Calculated properties

With harmonic transition-state theory on optB88-vdW//rev-vdW-DF2, we obtain for the surface reaction SiCl2_ads → SiCl_ads + Cl_ads on Mo(110) with 14.3 × 10¹⁴ cm⁻² of preadsorbed Si (surface cell area 1.12 nm²) (remark: the same calculation in rev-vdW-DF2 missed its lab check on clean surfaces' barriers) a log10 of the backward rate constant in s⁻¹ (300 °C, per site at unit coverages) of 6.4 and a log10 of the reaction probability per collision from the gas (300 °C) of 0.0. With harmonic transition-state theory on r2SCAN+rVV10//rev-vdW-DF2, we obtain for SiH3Br(ads) → SiH3(ads) + Br(ads) on hexagonal MoSi2(10-11) (Si termination) (remark: the same calculation in rev-vdW-DF2 missed its lab check on barriers; the surface itself rearranges; the saddle is mainly another motion than the bond's breaking; further bonds break past the saddle) a log10 of the backward rate constant in s⁻¹ (300 °C, per site at unit coverages) of -0.7. Calculations on the reaction star-C4* → CCC* + C* on Co/Si-terminated CoSi(100) (star-C4: three bare carbon atoms around a fourth) with harmonic transition-state theory on r2SCAN+rVV10//rev-vdW-DF2 (remark: the same calculation in rev-vdW-DF2 missed its lab check on barriers; the surface itself rearranges; the slab's lower magnetic state isn't used) yield a log10 of the backward rate constant in s⁻¹ (300 °C, per site at unit coverages) of 1.4. With harmonic transition-state theory on optB88-vdW//rev-vdW-DF2, we obtain for the surface reaction SiFI2* → SiI2* + F* on the Ni-terminated δ-Ni2Si(100) surface (axes b < a < c) (remark: the same calculation in rev-vdW-DF2 missed its lab check on barriers; a bond is so stretched that an adsorbate may be little more than its pieces) a log10 of the backward rate constant in s⁻¹ (300 °C, per site at unit coverages) of 3.8. Calculations on the dissociation of adsorbed CO2 into adsorbed CO and O on Ru(10-11) with harmonic transition-state theory on RPBE//rev-vdW-DF2 yield a log10 of the backward rate constant in s⁻¹ (300 °C, per site at unit coverages) of -0.4 and a log10 of the reaction probability per collision from the gas (300 °C) of -4.9. With harmonic transition-state theory on r2SCAN+rVV10//rev-vdW-DF2, we obtain for the cleavage of one O atom from adsorbed HCHO to form CH2* and O* on the Sc/Si termination of ScSi(010) (axes chosen so that c < a < b) (remark: the same calculation in rev-vdW-DF2 missed its lab check on barriers; the program warned about an electronic state) a log10 of the backward rate constant in s⁻¹ (300 °C, per site at unit coverages) of -4.3. With harmonic transition-state theory on optB88-vdW//rev-vdW-DF2, we obtain for the reaction SiI2CH3* → CH3* + SiI2* on Si-terminated tetragonal WSi2(112) (remark: the same calculation in rev-vdW-DF2 missed its lab check on barriers; a pose with a barely broken bond is lower; only an estimate, as no saddle converged) a log10 of the backward rate constant in s⁻¹ (300 °C, per site at unit coverages) of 0.7. Calculations on the dissociation of adsorbed BHCl into adsorbed BCl and H on Rh(211) with harmonic transition-state theory on rev-vdW-DF2 (remark: this method missed its lab check on barriers) yield a log10 of the backward rate constant in s⁻¹ (300 °C, per site at unit coverages) of 8.4. With harmonic transition-state theory on r2SCAN+rVV10//rev-vdW-DF2, we obtain for the reaction HCl* + O* → OH* + Cl* on Al-terminated θ-CuAl2(001) precovered with 13.7 O per nm² (surface cell area 1.46 nm²) (remark: the same calculation in rev-vdW-DF2 missed its lab check on clean surfaces' barriers; the surface itself rearranges; the layer rearranges into a lower form than its reference; the layer has a lower arrangement that the search missed; the layer rearranges into a higher form than its reference, and a lower one may exist; may include a further rebuilding of the surface; the path may rise further; only an estimate, as no saddle converged; may be too fast, as any rise to the separated fragments isn't counted) a log10 of the backward rate constant in s⁻¹ (300 °C, per site at unit coverages) of -7.0. Calculations on the Langmuir–Hinshelwood step H* + TiF4* → TiF3* + HF* over silicon-terminated C49-TiSi2(021) (a < c < b cell) with harmonic transition-state theory on rev-vdW-DF2 (remark: this method missed its lab check on barriers; the surface itself rearranges; only an estimate, as no saddle converged) yield a log10 of the backward rate constant in s⁻¹ (300 °C, per site at unit coverages) of 3.7. With harmonic transition-state theory on RPBE//rev-vdW-DF2, we obtain for breakdown of CCCCC already adsorbed on Al/Co-terminated CoAl(110) into CCC* and C2* (remark: the program warned about an electronic state) a log10 of the backward rate constant in s⁻¹ (300 °C, per site at unit coverages) of 2.1. With harmonic transition-state theory on rev-vdW-DF2, we obtain for the surface reaction Si2H6* → SiH3SiH2* + H* over Ir(111) in the presence of 3.1 adsorbed acac groups per nm² (1.61 nm² cell, acac: acetylacetonate) (remark: this method missed its lab check on clean surfaces' barriers; the layer rearranges into a lower form than its reference; the layer rearranges into a higher form than its reference, and a lower one may exist; the layer has a lower arrangement that the search missed; the barrier may be too high, as the path starts above the reactants' lowest state; the search may have missed a lower arrangement of the layer; the saddle is mainly another motion than the bond's breaking) a log10 of the backward rate constant in s⁻¹ (300 °C, per site at unit coverages) of -4.1.